Simulation summary

Within DFT-PBE, HfZrN2 [P-6m2] is found to have a lattice constant a of 3.174 Å, a lattice constant c of 5.471 Å, a density of 10.36 g/cm³, a mean distance to the nearest neighbour of 2.281 Å and a shortest distance between two atoms of 2.275 Å.
A Ta substitutional on vanadium in cubic Laves phase ZrV2 (with 25% tantalum) was studied in DFT-PBE, where its lattice constant a equals 7.496 Å, its mean distance from the doped site to its 6 nearest neighbours equals 2.685 Å and its change in volume per atom equals 5.842 %.
A Sb substitutional on Se in WVS3Se [P3m1, #156] (1 of 4 replaced) was studied in PBE+D3(BJ), where its lattice constant a equals 3.151 Å, its lattice constant c equals 12.39 Å, its mean distance from the doped site to its 3 nearest neighbours equals 2.800 Å and its change in volume per atom equals 0.662 %.
KSbSe2 [P2/c, #13] was studied in DFT-PBE, where its lattice constant a equals 6.683 Å, its lattice constant b equals 6.630 Å, its lattice constant c equals 13.54 Å, its density equals 3.823 g/cm³, its mean distance to the nearest neighbour equals 2.774 Å and its β of the conventional cell equals 112.5 °.
rock-salt AgCl [Fm-3m] was studied in DFT-PBE, where its lattice constant a equals 5.610 Å. Experiment gives it a = 5.55 Å (298 K).
Within DFT-r2SCAN, zircon-type scandium phosphate is found to have a lattice constant a of 6.592 Å, a lattice constant c of 5.803 Å, a density of 3.686 g/cm³, a mean distance to the nearest neighbour of 1.639 Å and a mean distance from P to its 4 nearest neighbours of 1.535 Å. When it is measured, a = 6.578, c = 5.796 Å (tetragonal) and the density is 3.71 g/cm³ (pretulite, calculated from X-ray cell).
Within DFT-PBEsol, Ge3Si3N8 [P-6, #174] is found to have a lattice constant a of 7.864 Å, a lattice constant c of 3.006 Å, a density of 4.271 g/cm³, a mean distance to the nearest neighbour of 1.772 Å and a mean distance from Si to its 4 nearest neighbours of 1.751 Å.
Within DFT-r2SCAN, a freestanding sheet of PtPdSe2Te2 is found to have a lattice constant a of 5.871 Å, a lattice constant b of 6.120 Å, a mean distance to the nearest neighbour of 2.500 Å, a height between the outermost atoms of 1.617 Å and a mean distance from Te to its 3 nearest neighbours of 2.584 Å.
RuNbO4 [Cmmm, #65] was studied in DFT-PBEsol, where its lattice constant a equals 6.487 Å, its lattice constant b equals 6.588 Å, its lattice constant c equals 3.084 Å, its density equals 6.500 g/cm³, its mean distance to the nearest neighbour equals 1.994 Å and its mean distance from Ru to its 6 nearest neighbours equals 1.994 Å.
A Sn substitutional on Si (next to 2 Pd, 4 Pt and 2 Si) in PtPdSi2 [Pmc2_1, #26] (with 12.5% tin and +2.4% equibiaxial strain parallel to (010) in the ordered crystal's frame) was studied in DFT-PBE, where its lattice constant a equals 3.642 Å, its lattice constant b equals 6.100 Å, its lattice constant c equals 5.759 Å, its mean distance from the doped site to its 8 nearest neighbours equals 2.777 Å and its change in volume per atom equals 2.632 %.
CoPtNi [Imm2, #44] was studied in DFT-PBE, where its lattice constant a equals 2.653 Å, its lattice constant b equals 3.631 Å, its lattice constant c equals 7.874 Å, its density equals 13.69 g/cm³, its mean distance to the nearest neighbour equals 2.568 Å and its shortest distance between two atoms equals 2.564 Å.
Within DFT-PBEsol, a Cd substitutional on Cu in Ca2CuGe [Amm2, #38] (with 16.7% cadmium) is found to have a lattice constant a of 4.305 Å, a lattice constant b of 4.426 Å, a lattice constant c of 10.33 Å, a mean distance from the doped site to its 2 nearest neighbours of 2.710 Å and a change in volume per atom of 2.187 %.
Within DFT-PBEsol, Cd substituting for Ag in chalcopyrite AgGaS2 [I-42d] (25% Cd) is found to have a lattice constant a of 5.684 Å and a mean distance from the doped site to its 4 nearest neighbours of 2.544 Å.
HfTiC [Cmmm, #65] was studied in DFT-r2SCAN, where its lattice constant a equals 7.067 Å, its lattice constant b equals 7.668 Å, its lattice constant c equals 3.251 Å, its density equals 8.988 g/cm³, its mean distance to the nearest neighbour equals 2.176 Å and its shortest distance between two atoms equals 2.129 Å.
Within DFT-PBEsol, a Be substitutional on Ga in wurtzite gallium arsenide (1 of 18 replaced) is found to have a lattice constant a of 3.980 Å, a lattice constant c of 6.592 Å, a mean distance from the doped site to its 4 nearest neighbours of 2.276 Å and a change in volume per atom of -1.744 %.
A Zn substitutional on Al (next to 3 Al and 11 Li) in Li5Al4 [C2/m, #12] (1 of 32 replaced) was studied in DFT-r2SCAN, where its lattice constant a equals 7.707 Å, its lattice constant b equals 4.442 Å, its lattice constant c equals 8.382 Å, its mean distance from the doped site to its 14 nearest neighbours equals 2.897 Å and its change in volume per atom equals -0.421 %.